crystal; system; theory; remark; Gibbs free energy barrier at 80 °C (largest rise from the reactants or any preceding minimum) [kJ/mol]; common logarithm of the transition-state theory (TST) rate per bond per second in 1 molar etchant at 80 °C
aqueous cleavage of the Si-Cl bond of Si(OSiH3)(OH)2-Cl (a cluster model of SiO2 with leftover Cl) by HF; 3 additional explicit water molecules, 1 M etchant, associative mechanism; ωB97M-V/SMD//B3LYP-D4; "this method missed its lab check; the change with temperature is unreliable"; 53.6; 4.9